{"formula": "Zn3S2Se", "sg": "I-4m2", "case": "neutral O interstitial, 30-atom cell", "xc": "DD-r²SCANH", "calculated largest energy gap near the Fermi level [eV]": 3.386, "calculated E_gap (HOMO-LUMO) [eV]": 3.386}